Computed values

With r2SCAN, we obtain for Cu₈S₆Si (Pmn2₁) a n(Cu 3d) per atom summed over filled states of 9.8, an occupied Cu 3d band center relative to the valence band maximum of -2.27 eV, a n(Si 3p) per atom summed over filled states of 2.2, a n(S 3p) per atom summed over filled states of 4.9 and an occupied S 3p band center relative to the valence band maximum of -4.72 eV. Calculations on B₂KO₆RaY (R3m) with r2SCAN yield a n(O 2p) per atom summed over filled states of 5.0 and an occupied O 2p band center relative to the valence band maximum of -2.68 eV.